First-principles data

1. CH3NC + O → CH2NC + OH reaction with all species adsorbed on Mo(110): rev-vdW-DF2 r(C···H) of the scissile bond in the transition structure 1.59 Å, forming H-O bond distance at the TS 1.11 Å, abs(ν_imag) at the TS, rigid slab 794 cm-1, net Bader charge of the adsorbate at the transition state -1.74 e, zero-point vibrational energy correction to the forward reaction barrier -0.13 eV
2. cyclo[C(CH2CH3)CH2CH2CHCHCH]* → cyclo[C(CH2CH3)CH2CHCHCHCH]* + H* on Ru(10-11): rev-vdW-DF2 r(C···H) of the scissile bond in the transition structure 1.39 Å, abs(ν_imag) at the TS, rigid slab 485 cm-1, net Bader charge of the adsorbate at the transition state -0.39 e, zero-point vibrational energy correction to the forward reaction barrier -0.06 eV
3. H-transfer step from adsorbed CH2F2 to the Rh(111) surface, CH2F2* → CHF2* + H*: rev-vdW-DF2 r(C···H) of the scissile bond in the transition structure 1.42 Å, abs(ν_imag) at the TS, rigid slab 732 cm-1, net Bader charge of the adsorbate at the transition state -0.08 e, zero-point vibrational energy correction to the forward reaction barrier -0.16 eV
4. the reaction Me-amd* + O* → CH3NC(CH3)NCH2* + OH* on Ni(111), Me-amd: N,N'-dimethylacetamidinate: rev-vdW-DF2 r(C···H) of the scissile bond in the transition structure 1.44 Å, forming H-O bond distance at the TS 1.17 Å, abs(ν_imag) at the TS, rigid slab 1354 cm-1, net Bader charge of the adsorbate at the transition state -1.21 e, zero-point vibrational energy correction to the forward reaction barrier -0.18 eV
5. CH3CNCH + O → CH2CNCH + OH reaction with all species adsorbed on Ir(111): rev-vdW-DF2 r(C···H) of the scissile bond in the transition structure 1.48 Å, forming H-O bond distance at the TS 1.17 Å, abs(ν_imag) at the TS, rigid slab 1116 cm-1, net Bader charge of the adsorbate at the transition state -0.73 e, zero-point vibrational energy correction to the forward reaction barrier -0.13 eV